DFT results

At the r2SCAN on HSE06 geometries level, the Ca-F pair (Ca(Zr)–F(O)) in baddeleyite (zirconia) (charge 0, spin 1/2, on the O site with 3 Zr at a mean 2.09 Å, about C1 symmetry, nucleus: Zr with 7 O at 2.05 to 2.30 Å, 4.03 Å from the atom with the most spin) (remark: this charge is never the stable one; the isotropic part lacks core polarization; in a test radical the isotropic part was over 25% off the all-electron value) shows a Zr-91 spin-dipolar hyperfine constant A_dip (A∥ = A_iso + 2A_dip) of -4.28 MHz.